gas-phase reaction Zn(N(CH3)2)(C2H5) → Zn(N(CH3)2) + C2H5 by a collision-limit estimate on ωB97M(2)//PBE0-D3(BJ) with Lindemann falloff (remark: not checked against measurements) → log10 of an upper bound on the rate constant in s⁻¹ (300 °C, in 100 Pa of N2) -8.0
gas-phase reaction C2H6 → C2H5 + H by a collision-limit estimate on r²SCAN-D4//PBE0-D3(BJ) with Lindemann falloff (remark: not checked against measurements) → log10 of an upper bound on the rate constant in s⁻¹ (300 °C, in 100 Pa of N2) -19.1
gas-phase reaction cyclo[CH(CH(CH3)2)CH2CH2CH(CH3)CH2CH2] → cyclo[CH(CH3)CH2CH2CHCH2CH2] + CH3CHCH3 by a collision-limit estimate on ωB97M(2)//PBE0-D3(BJ) with Lindemann falloff (remark: not checked against measurements) → log10 of an upper bound on the rate constant in s⁻¹ (300 °C, in 100 Pa of N2) -10.9
gas-phase reaction Nb((CH3)3CN)(N(CH3)2)3 → Nb(CH3C(CH3)N)(N(CH3)2)3 + CH3 by a collision-limit estimate on ωB97M-V//PBE0-D3(BJ) with Lindemann falloff (remark: not checked against measurements) → log10 of an upper bound on the rate constant in s⁻¹ (300 °C, in 100 Pa of N2) -5.6
the gas-phase reaction CH3C(CH2)NH2 → CH3C(CH2)NH + H by a collision-limit estimate on ωB97M-V//PBE0-D3(BJ) with Lindemann falloff (remark: not checked against measurements) → log10 of an upper bound on the rate constant in s⁻¹ (300 °C, in 100 Pa of N2) -17.6
gas-phase reaction Al(dmap)Cl2 → AlCl2 + dmap, dmap: 1-dimethylamino-2-propoxide by a collision-limit estimate on ωB97M(2)//PBE0-D3(BJ) with Lindemann falloff (remark: not checked against measurements) → log10 of an upper bound on the rate constant in s⁻¹ (300 °C, in 100 Pa of N2) -34.3
gas-phase reaction Al(CH3)BrCl → Al(CH3)Br + Cl by a collision-limit estimate on r²SCAN-D4//PBE0-D3(BJ) with Lindemann falloff (remark: not checked against measurements) → log10 of an upper bound on the rate constant in s⁻¹ (300 °C, in 100 Pa of N2) -27.6
gas-phase reaction AlH2(EtCp) → AlH2 + EtCp by a collision-limit estimate on ωB97M(2)//PBE0-D3(BJ) with Lindemann falloff (remark: not checked against measurements) → log10 of an upper bound on the rate constant in s⁻¹ (300 °C, in 100 Pa of N2) -12.3
gas-phase reaction CH3N(CH3)CHO → CH3N(CH2)CHO + H by a collision-limit estimate on r²SCAN-D4//PBE0-D3(BJ) with Lindemann falloff (remark: not checked against measurements) → log10 of an upper bound on the rate constant in s⁻¹ (300 °C, in 100 Pa of N2) -16.8
gas-phase reaction SiI3OCH(CH2N(CH3)2)(CH3) → SiI3OCH(CH2NCH3)(CH3) + CH3 by a collision-limit estimate on ωB97M-V//PBE0-D3(BJ) with Lindemann falloff (remark: not checked against measurements; a species has a lower, rearranged form) → log10 of an upper bound on the rate constant in s⁻¹ (300 °C, in 100 Pa of N2) -9.3
gas-phase reaction MoOCl4 → MoCl4 + O by a collision-limit estimate on r²SCAN-D4//PBE0-D3(BJ) with Lindemann falloff (remark: not checked against measurements) → log10 of an upper bound on the rate constant in s⁻¹ (300 °C, in 100 Pa of N2) -26.6
gas-phase reaction AlH2(MeCp) → AlH + MeCpH, MeCpH: 1-methylcyclopentadiene by transition-state theory on CCSD(T)//PBE0-D3(BJ) with Lindemann falloff (remark: the same calculation in ωB97M-V missed its lab check on main-group rates; a bond opens before this saddle, over an unknown barrier) → log10 of an upper bound on the rate constant in s⁻¹ (300 °C, in 100 Pa of N2) -6.6
gas-phase reaction MoH2(EtCp)2 → Mo(EtCp)2 + H2 by a collision-limit estimate on ωB97M(2)//PBE0-D3(BJ) with Lindemann falloff (remark: not checked against measurements; the products need a change of spin) → log10 of an upper bound on the rate constant in s⁻¹ (300 °C, in 100 Pa of N2) 5.3
gas-phase reaction MoOF2 → MoOF + F by a collision-limit estimate on PBE0-D3(BJ) with Lindemann falloff (remark: not checked against measurements) → log10 of an upper bound on the rate constant in s⁻¹ (300 °C, in 100 Pa of N2) -34.2
gas-phase reaction Al(CH3CH(CH2)CH3)2(Me-amd) → Al(CH3CH(CH2)CH3)(Me-amd)(CH2) + CH3CHCH3, Me-amd: N,N'-dimethylacetamidinate by a collision-limit estimate on PBE0-D3(BJ) with Lindemann falloff (remark: not checked against measurements) → log10 of an upper bound on the rate constant in s⁻¹ (300 °C, in 100 Pa of N2) -8.3
gas-phase reaction PtCl2(CO)2 → PtCl(CO)2 + Cl by a collision-limit estimate on CCSD(T)//PBE0-D3(BJ) with Lindemann falloff (remark: not checked against measurements) → log10 of an upper bound on the rate constant in s⁻¹ (300 °C, in 100 Pa of N2) -11.6